First-principles data

At the r²SCAN with HSE06 band edges level, an I dopant on a S site in zinc blende cadmium sulphide (chemical potentials referenced to the elemental phases) (remark: not converged with the cell's size; not checked against measurements) shows a formation energy with Fermi level in mid gap of 0.17 eV and a most stable charge with Fermi level in mid gap of 1 e.